Simulation summary

formula	symmetry	system	functional	result
Sr2HfTiO6	P4/mmm	-1% uniaxial strain along [100]	PBEsol	lattice parameter c 4.025 angstrom; crystal density 6.495 g/cc; mean nearest-neighbour distance 2.129 angstrom; minimum first-shell coordination distance d_min of Ti 1.935 angstrom; maximum first-shell bond length around titanium 2.013 angstrom; average Poisson strain 0.262 %
Cd3S2Se	P-3m1	+1.5% biaxial strain in the (10-10) plane	PBEsol	lattice parameter c 9.657 angstrom; crystal density 6.350 g/cc; mean nearest-neighbour distance 2.719 angstrom; minimum first-shell coordination distance d_min of Se 2.794 angstrom; maximum first-shell bond length around selenium 2.817 angstrom; strain along the (10-10) plane normal -1.443 %